First-principles data

- monoclinic Ca2AgSbO6 (P21/m, monoclinic): r2SCAN+SOC spin splitting of the valence band 0.00 meV, valence-band spin-splitting coefficient α 0.00 eV Å, CB spin splitting 0.00 meV, coefficient α of the linear-in-k spin splitting in the conduction band 0.00 eV Å
- cubic Sr2AuP (Fm-3m, cubic): r2SCAN+SOC spin splitting of the valence band 0.00 meV, valence-band spin-splitting coefficient α 0.00 eV Å, CB spin splitting 0.00 meV, coefficient α of the linear-in-k spin splitting in the conduction band 0.00 eV Å
- KNbSiO5 (C2/c): r2SCAN+SOC spin splitting of the valence band 0.00 meV, valence-band spin-splitting coefficient α 0.00 eV Å, CB spin splitting 0.00 meV, coefficient α of the linear-in-k spin splitting in the conduction band 0.00 eV Å
- monoclinic AgPb2Cl5 (C2/c, monoclinic): r2SCAN+SOC spin splitting of the valence band 0.00 meV, valence-band spin-splitting coefficient α 0.00 eV Å, CB spin splitting 0.00 meV, coefficient α of the linear-in-k spin splitting in the conduction band 0.00 eV Å
- tetragonal LiAgIn2S4 (I-42m, tetragonal): r2SCAN+SOC spin splitting of the valence band 0.00 meV, CB spin splitting 0.00 meV
- Ti2CoRhSb2 (Pm): r2SCAN+SOC spin splitting of the valence band 0.00 meV, CB spin splitting 0.00 meV, coefficient α of the linear-in-k spin splitting in the conduction band 0.06 eV Å
- tetragonal BaPt2Se3 (P41212, tetragonal): r2SCAN+SOC spin splitting of the valence band 16 meV, valence-band spin-splitting coefficient α 0.15 eV Å, CB spin splitting 16 meV
- rhombohedral Cs4KTl3Br8 (R-3m, rhombohedral): r2SCAN+SOC spin splitting of the valence band 0.00 meV, valence-band spin-splitting coefficient α 0.00 eV Å, CB spin splitting 0.00 meV, coefficient α of the linear-in-k spin splitting in the conduction band 0.00 eV Å
- bobierrite (Mg3(PO4)2·8H2O): r2SCAN+SOC spin splitting of the valence band 0.00 meV, valence-band spin-splitting coefficient α 0.00 eV Å, CB spin splitting 0.00 meV, coefficient α of the linear-in-k spin splitting in the conduction band 0.00 eV Å
- orthorhombic Ba5Sn2Te2 (Cmce, orthorhombic): r2SCAN+SOC spin splitting of the valence band 0.00 meV, valence-band spin-splitting coefficient α 0.00 eV Å, CB spin splitting 0.00 meV, coefficient α of the linear-in-k spin splitting in the conduction band 0.00 eV Å
- orthorhombic Rb2HgBrCl3 (Immm, orthorhombic): r2SCAN+SOC spin splitting of the valence band 0.00 meV, valence-band spin-splitting coefficient α 0.00 eV Å, CB spin splitting 0.00 meV, coefficient α of the linear-in-k spin splitting in the conduction band 0.00 eV Å
- orthorhombic AgZrF5 (Immm, orthorhombic): r2SCAN+SOC spin splitting of the valence band 0.00 meV, valence-band spin-splitting coefficient α 0.00 eV Å, CB spin splitting 0.00 meV, coefficient α of the linear-in-k spin splitting in the conduction band 0.00 eV Å
- orthorhombic FrK4I5 (Immm, orthorhombic): r2SCAN+SOC spin splitting of the valence band 0.00 meV, valence-band spin-splitting coefficient α 0.00 eV Å, CB spin splitting 0.00 meV, coefficient α of the linear-in-k spin splitting in the conduction band 0.00 eV Å
- rhombohedral YHIBr (R3m, rhombohedral): r2SCAN+SOC spin splitting of the valence band 190 meV, CB spin splitting 20 meV
- triclinic C15H19CoO (P-1, triclinic): r2SCAN+SOC spin splitting of the valence band 0.00 meV, valence-band spin-splitting coefficient α 0.00 eV Å, CB spin splitting 0.00 meV, coefficient α of the linear-in-k spin splitting in the conduction band 0.00 eV Å
- triclinic C12H11N3OS (P-1, triclinic): r2SCAN+SOC spin splitting of the valence band 0.00 meV, valence-band spin-splitting coefficient α 0.00 eV Å, CB spin splitting 0.00 meV, coefficient α of the linear-in-k spin splitting in the conduction band 0.00 eV Å